First-principles data

Formula; Symmetry; System; Functional; Remark; Result
tetragonal CGeSi2; P-4m2; -; PBE; doubtful: it includes the strain energy of another functional's geometry; alloy formation enthalpy from the F-43m parent compounds SiC and SiGe 422.3 meV atom⁻¹
orthorhombic O6PbSrTi2; Pmm2; substitutional N impurity at the O site (site 2 of 4), 8.33% N-doped; r2SCAN; doubtful; highest spin moment of any atom 0.492 μB